Calculated properties

Ba4RuIr2O10 in Cmc21 was studied in r2SCAN, where its effective hole mass parallel to a equals 2.5 m_e, its hole effective mass along c equals 2.5 m_e and its hole mass along the b-axis equals 19 m_e. Within r²SCAN+U, FeAsO₄ in Pmn2₁, #31 is found to have an effective hole mass parallel to a of 1.2 m_e, a hole mass along the b-axis of 6.6 m_e and a hole effective mass along c of 9.8 m_e. Within r²SCAN+rVV10, In₃MgTl₃Br₈ in R-3m, #166 is found to have a hole effective mass in the ab plane of 0.76 m_e and a hole effective mass along c of 0.57 m_e. LaKTeSe in R3m, #160 was studied in r²SCAN+rVV10, where its hole effective mass in the ab plane equals 0.72 m_e and its hole effective mass along c equals 3.4 m_e. Within r²SCAN+U, Fe₃OF₅ in P1, #1 is found to have a hole mass along an axis tilted 12° from [110] of 41 m_e. Within r²SCAN+rVV10, TaLiCl₆ in P-31m, #162 is found to have a hole effective mass in the ab plane of 2.4 m_e and a hole effective mass along c of 4.2 m_e. Within r2SCAN, AuLaO in P4/nmm, #129 is found to have a hole effective mass in the ab plane of 2.4 m_e and a hole effective mass along c of 0.26 m_e. GaOF in P4₁2₁2, #92 was studied in r2SCAN, where its hole effective mass in the ab plane equals 2.6 m_e and its hole effective mass along c equals 11 m_e.